{"formula": "F6 Zn1", "sg": "P-1", "xc": "r2SCAN+rVV10 shifted to the HSE06 gap", "589 nm refractive index along an indicatrix axis inclined at 11° to b": 1.36, "refractive index for 589 nm light polarised at an angle of 19° to the a-axis": 1.39, "principal index of refraction at λ = 589 nm with vibration direction 30° from c": 2.05}